First-principles data

Q: What does vdW-DF3-opt1 give for InAgCu3 (Cm) (at a pressure of 20 GPa)?
A: The density of electronic states g(E) within roughly 0.2 eV on either side of the Fermi level is 0.259 states/eV per atom.

Task: estimate the rMS-RPBEl result for W2MoTa (Fm-3m) (constrained to the TaNbW2 lattice).
Answer: density of electronic states g(E) within roughly 0.2 eV on either side of the Fermi level 0.411 states/eV per atom

Task: estimate the HSE06 result for AlZnPdRh (P4mm) (at a pressure of 12 GPa).
Answer: density of electronic states g(E) within roughly 0.2 eV on either side of the Fermi level 0.197 states/eV per atom and average electron speed at the Fermi level 8.449 10⁵ m/s

Q: What does r2SCAN+SOC give for Ru3Nb2La (P4/mmm) (+2.4% isotropic strain within the (100) plane)?
A: The density of electronic states g(E) within roughly 0.2 eV on either side of the Fermi level is 0.634 states/eV per atom, the energy difference ΔE with respect to the unstrained lattice is 21.10 meV per atom and the avg. in-plane stress (+ = tension) is 7.494 GPa.

Q: What does WC give for AgPt6Sb (Fm-3m) (constrained to the Pt6CuSb lattice)?
A: The density of electronic states g(E) within roughly 0.2 eV on either side of the Fermi level is 0.721 states/eV per atom.

Q: What does HSE06 give for AlMoOCl4 (C2/m)?
A: The density of electronic states g(E) within roughly 0.2 eV on either side of the Fermi level is 0.237 states/eV per atom and the spin polarization near the Fermi level is -53.87 %.

Task: estimate the r2SCAN result for ordered Hf0.5Zr0.5GeAs (P4mm) (remark: doubtful).
Answer: density of electronic states g(E) within roughly 0.2 eV on either side of the Fermi level 0.336 states/eV per atom

Task: estimate the SCAN result for Al4N3Sb (Pmm2) (constrained to the Al4N3As lattice).
Answer: density of electronic states g(E) within roughly 0.2 eV on either side of the Fermi level 0.108 states/eV per atom

Task: estimate the SCAN result for rocksalt indium phosphide (Fm-3m) (+0.5% isotropic strain within the (110) plane).
Answer: density of electronic states g(E) within roughly 0.2 eV on either side of the Fermi level 0.511 states/eV per atom and average electron speed at the Fermi level 7.208 10⁵ m/s

Task: estimate the AM05 result for Ga3Ni2Co (P4/mmm) (at a pressure of 8 GPa).
Answer: density of electronic states g(E) within roughly 0.2 eV on either side of the Fermi level 0.532 states/eV per atom

Task: estimate the r2SCAN result for Zn2PtBaSi (I4mm) (constrained to the BaPtZn2Ge lattice).
Answer: density of electronic states g(E) within roughly 0.2 eV on either side of the Fermi level 0.382 states/eV per atom, Drude ħω_p (rms average over x, y and z) 4.405 eV, in-plane Drude plasma frequency 3.950 eV, bare c-axis plasma frequency ω_p,c 5.196 eV, ρ × λ (directional average) 18.42 10⁻¹⁶ Ω m² and ρ_0λ within the basal plane 19.42 10⁻¹⁶ Ω m²

Task: estimate the r2SCAN+rVV10 result for ZnRhMg (Amm2) (+3% isotropic strain within the (100) plane).
Answer: density of electronic states g(E) within roughly 0.2 eV on either side of the Fermi level 0.246 states/eV per atom

Q: What does r2SCAN give for RuMo2V3 (P4/mmm)?
A: The density of electronic states g(E) within roughly 0.2 eV on either side of the Fermi level is 0.652 states/eV per atom, the Drude ħω_p (rms average over x, y and z) is 6.159 eV, the in-plane Drude plasma frequency is 6.390 eV, the bare c-axis plasma frequency ω_p,c is 5.670 eV, the ρ × λ (directional average) is 7.862 10⁻¹⁶ Ω m² and the ρ_0λ within the basal plane is 7.446 10⁻¹⁶ Ω m².

Q: What does HSE06 give for AgAuPtY (I-4m2)?
A: The density of electronic states g(E) within roughly 0.2 eV on either side of the Fermi level is 0.324 states/eV per atom, the average electron speed at the Fermi level is 6.597 10⁵ m/s, the G_Hill is 38.28 GPa, the VRH-averaged elastic modulus E is 103.8 GPa, the C11 is 146.1 GPa and the C12 is 89.57 GPa.

Q: What does HSE06 give for Zn3La2Ca (P4/mmm)?
A: The density of electronic states g(E) within roughly 0.2 eV on either side of the Fermi level is 0.581 states/eV per atom.

Task: estimate the LDA result for In4NP3 (R3m) (remark: doubtful: the average over energy may be far from the value at the Fermi level itself, and can even change the other way).
Answer: density of electronic states g(E) within roughly 0.2 eV on either side of the Fermi level 0.068 states/eV per atom

Task: estimate the r2SCAN result for orthorhombic CuSrO2 (at a pressure of 5 GPa).
Answer: density of electronic states g(E) within roughly 0.2 eV on either side of the Fermi level 0.165 states/eV per atom

Task: estimate the LDA result for AlWO4 (Cmmm) (-4.5% [001] uniaxial strain, lateral dimensions fixed).
Answer: density of electronic states g(E) within roughly 0.2 eV on either side of the Fermi level 0.190 states/eV per atom

Q: What does mBEEF give for GaZnTiAl (Pmmm)?
A: The density of electronic states g(E) within roughly 0.2 eV on either side of the Fermi level is 0.291 states/eV per atom and the average electron speed at the Fermi level is 6.590 10⁵ m/s.

Q: What does LDA give for hexagonal yttrium disilicide?
A: The density of electronic states g(E) within roughly 0.2 eV on either side of the Fermi level is 0.619 states/eV per atom and the average electron speed at the Fermi level is 6.517 10⁵ m/s.

Task: estimate the SCAN+rVV10 result for NbSr2O4 (I4/mmm).
Answer: density of electronic states g(E) within roughly 0.2 eV on either side of the Fermi level 0.409 states/eV per atom

Task: estimate the HSE06 result for MoHfZr (P3m1).
Answer: density of electronic states g(E) within roughly 0.2 eV on either side of the Fermi level 0.658 states/eV per atom

Q: What does LDA (VWN) give for Sr2RuAlO6 (Fm-3m) (+1.5% biaxial strain in the (001) plane) (remark: not the ground state)?
A: The density of electronic states g(E) within roughly 0.2 eV on either side of the Fermi level is 0.479 states/eV per atom, the spin polarization near the Fermi level is -1.73 % and the largest on-site spin moment is 0.990 Bohr magnetons.

Task: estimate the rVV10 result for ordered Nb0.5Ta0.5S1.5Te0.5 (P3m1).
Answer: density of electronic states g(E) within roughly 0.2 eV on either side of the Fermi level 0.976 states/eV per atom, G_Hill 18.29 GPa, VRH-averaged elastic modulus E 48.83 GPa, C11 145.4 GPa, C12 49.73 GPa and C13 13.23 GPa